We ran PBE+U on FeNiMn₄O₈ (P1) and found that its formation energy per atom is -1.8 eV/atom.

We ran PBEsol on Cd₆Se₅Te (P3m1) and found that its formation energy per atom is -0.5 eV/atom.

We ran revPBE on a 2D slab of BiGaS₃ and found that its formation energy per atom is -0.4 eV/atom.

When In₃PAsSb (Pm) is calculated with MACE-MPA-0 (machine-learned potential), the formation energy per atom is -0.2 eV/atom.

We ran SevenNet-0 (machine-learned potential) on Sc₂O₂Se (I4̄m2) and found that its formation energy per atom is -2.8 eV/atom.

When BeHgZn₆S₈ (P3m1) is calculated with PET-MAD-S 1.6 (machine-learned potential), the formation energy per atom is -0.9 eV/atom.

When Mn₃PdN (P4̄m2) is calculated with MACE-MPA-0 (machine-learned potential) (remark: doubtful), the formation energy per atom is -0.3 eV/atom.

We ran revPBE on ordered Zr₀.₅Hf₀.₅Si (Pmmn) (remark: doubtful: it includes the strain energy of another functional's geometry) and found that its formation energy per atom is -0.5 eV/atom.

When RbLi₂PbSe₄ (I4mm) is calculated with PET-OMat-S (machine-learned potential), the formation energy per atom is -0.8 eV/atom.

When Fe₂BSb (P2₁) is calculated with SevenNet-l3i5 (machine-learned potential), the formation energy per atom is 0.1 eV/atom.

When a sheet of Sn2SSe is calculated with PET-OMat-S (machine-learned potential), the formation energy per atom is -0.4 eV/atom.

When TiTaNbC3 (P3m1) is calculated with PBEsol, the formation energy per atom is -0.8 eV/atom.